Calculated properties

crystal  symmetry  case  expt.  theory  formation energy [eV per atom]
BiV3O6  P63/mcm, No. 193  -  -  r2SCAN+U+rVV10  -2.04
Na2InBi  Fm-3m, No. 225  -  -  r2SCAN+rVV10  -0.31
MnAl2  P4/mmm, No. 123  -  -  r2SCAN  -0.16
Li2MoP5O15  P21/m  -  -  r2SCAN+U+rVV10  -2.38
CaB2C2  Cmce, No. 64  -  -  r2SCAN+rVV10  -0.39
SrRuO(O2)2  P4/mcc, No. 124  -  -  r2SCAN+U  -1.43
Ti3NbAs5  Cm, No. 8  -  -  r2SCAN+rVV10  -0.82
Mg2NiTi5N8  R-3m  -  -  r2SCAN  -1.49
CuZn2GaS4  I-4, No. 82  -  -  r2SCAN  -0.84
BaNiTe3  Pnma, No. 62  -  -  r2SCAN  -0.84
In2SnO2  Pbcm, No. 57  -  -  r2SCAN+rVV10  -1.23
Ca2CuSb  Fm-3m, No. 225  -  -  r2SCAN+rVV10  -0.61
ZrTiO4  C2/m  -  ZrTiO4 (Pbcn): formation enthalpy = -2024.1 kJ/mol (298 K)  r2SCAN  -3.49
VMn2GeC  Cmcm, No. 63  -  -  r2SCAN  -0.23
Nb5B3  P2/m  -  -  r2SCAN  -0.64
AsF5  P63/mmc  -  -  r2SCAN  -2.22
Al3C2  P-3m1, No. 164  no spin  -  r2SCAN  -0.18
Cu3WO5  Pmmm  -  -  r2SCAN+U  -1.17
ScAg3Sb2  P4mm, No. 99  -  -  r2SCAN+rVV10  -0.29
TiVO4  C2221, No. 20  -  -  r2SCAN+U  -2.85
delafossite CuInO2  R-3m  -  -  r2SCAN+U+rVV10  -1.41
Y2Fe2GaGe2Si  P1, No. 1  no spin  -  r2SCAN  -0.52
Rh2Te6O15  R-3, No. 148  -  -  HSE06+D3  -0.89
InGa3S6  Cm, No. 8  -  -  r2SCAN+rVV10  -0.77